Computed values

ZnCrPuO6 (P-31c) | r2SCAN+U | mean Bader charge on zinc atoms 1.46 e | mean Bader charge on chromium atoms 1.90 e | mean Bader charge on plutonium atoms 2.71 e | mean Bader charge on oxygen atoms -1.01 e